Computed values

Compound  Space group  Method  Result
K4TlCl5  Immm  r²SCAN+rVV10  Cl 3p-band center vs. VBM (occupied states) -1.75 eV
Li3Tl3CdI8  R-3m  r²SCAN+rVV10  I 5p-band center vs. VBM (occupied states) -1.91 eV
CsBiGeTe3  P21/m  r²SCAN+rVV10  Ge 4s-band center vs. VBM (occupied states) -7.39 eV; number of 4p electrons per germanium atom in filled states 2.3; number of 5s electrons per tellurium atom in filled states 1.8; Te 5s-band center vs. VBM (occupied states) -10.53 eV; number of 5p electrons per tellurium atom in filled states 4.5; Te 5p-band center vs. VBM (occupied states) -1.92 eV
AgScSeS  Cm  DFT-r2SCAN  S 3p-band center vs. VBM (occupied states) -3.25 eV
Tl2HgGe2Cl6  P-1  r²SCAN+rVV10  Ge 4s-band center vs. VBM (occupied states) -6.08 eV; number of 4p electrons per germanium atom in filled states 1.8; number of 3p electrons per chlorine atom in filled states 5.4; Cl 3p-band center vs. VBM (occupied states) -2.92 eV
Tl2CuBr4  P4/mmm  r²SCAN+U+rVV10  Br 4p-band center vs. VBM (occupied states) -2.01 eV
Rb2ThI4Cl2  C2/m  r²SCAN+rVV10  I 5p-band center vs. VBM (occupied states) -1.02 eV; number of 3p electrons per chlorine atom in filled states 5.4; Cl 3p-band center vs. VBM (occupied states) -2.28 eV
Ba2InAsS5  Cmc21  r²SCAN+rVV10  In 5s-band center vs. VBM (occupied states) -6.30 eV; number of 5p electrons per indium atom in filled states 1.6; number of 3p electrons per sulfur atom in filled states 4.9; S 3p-band center vs. VBM (occupied states) -1.94 eV
CsRbY2S4  P-6m2  r²SCAN+rVV10  S 3p-band center vs. VBM (occupied states) -1.33 eV
Ge4Te3S  P2/c  r²SCAN+rVV10  Te 5p-band center vs. VBM (occupied states) -3.31 eV; number of 3p electrons per sulfur atom in filled states 4.4; S 3p-band center vs. VBM (occupied states) -3.91 eV
RbLiIn2I8  P-3  r²SCAN+rVV10  I 5p-band center vs. VBM (occupied states) -1.27 eV
AlTi4Se4S4  F-43m  DFT-r2SCAN  S 3p-band center vs. VBM (occupied states) -3.60 eV